Within DFT (PBEsol), monoclinic Al6 Zr1 [C2/m] is found to have a volume of 17 Å³/atom.
monoclinic C1 Co1 Mn1 Si2 Y2 [Cm] was studied in PET-OMat-S (machine-learned potential), where its volume equals 16 Å³/atom.
trigonal I1 K1 Ni1 O6 [P312] (-1.2% [0001] uniaxial strain) was studied in hybrid DFT (HSE06), where its volume equals 14 Å³/atom.
Within PET-OMat-S (machine-learned potential), monoclinic Ag1 Al4 Ba2 Mg1 [C2/m] (+1.6% [010] uniaxial strain) is found to have a volume of 29 Å³/atom.